First-principles data

underdense amorphous InGaZnO4 of density 5.53 g/cm³, Ga atom (bonded to 4 O; 2.31 Å from the defect) at interstitial H (charge -1; as a hydroxyl; nearest metals Ga at 2.3 Å, Zn at 2.6 Å, In at 2.8 Å, In at 2.8 Å and Zn at 2.9 Å)
functional: r2SCAN meta-GGA
remark: not checked against measurements; a learned potential made the glass; it may ionize in a larger cell; metals trap two of the electrons, and in HSE06 such forms are almost never as stable as charge +1; includes a lasting rearrangement of the glass; without the cell's charged background, about 0.2 eV higher per unit of positive charge; with the core hole its sign may differ
initial-state Ga 1s binding-energy shift (relative to its element's mean in the defect-free film): 0.19 eV
initial-state Ga 1s binding-energy shift (relative to the same atom without the defect): 0.20 eV